## WRh in Amm2
MACE-MPA-0 (machine-learned potential) results
volume: 15 Å³/atom

## Ca2ZnNSb in P2_1/m
PET-OMAD-S (machine-learned potential) results
volume: 21 Å³/atom